wurtzite GaN (space group P6_3mc), Be_Ga–H_i complex, charge 0, C3v symmetry, local vibrational mode: the 4th highest of 5, in a phonon gap by r²SCAN → angle between the c axis and the displacement of the defect Be atom 1 degrees